Simulation summary

Crystal & System & Theory & Remark & H→D isotope shift of the defect's harmonic vibrational frequency [cm^-1] & Harmonic H/D frequency ratio with the defect's H replaced by D & Isotopic shift in harmonic frequency on replacing the defect's ¹⁴N with ¹⁵N [cm^-1] \\
\hline
diamond cubic Si & N_i–H_i complex, charge 0, C1 symmetry, local vibrational mode: the highest of 4, mainly a stretch of N-H & r2SCAN meta-GGA & the structure may be metastable in r2SCAN & -912.6 & 1.370 & -7.2 \\